Simulation summary

compound; case; theory; shortest H–Ru distance between the molecule and the surface (H in the molecule, Ru in the surface) [angstrom]; h(Ru) of the precursor above the uppermost heavy atom of the unperturbed layer [angstrom]; Bader charge of the adsorbate [e]
clean Ru(0001) surface; "bis(ethylcyclopentadienyl)ruthenium adsorbed on a full inhibitor layer of thiophene (bound by thiophene → C4H4S*; 2.5 per nm²), 1.57 nm² supercell"; r2SCAN+rVV10; 2.56; 2.9; -0.01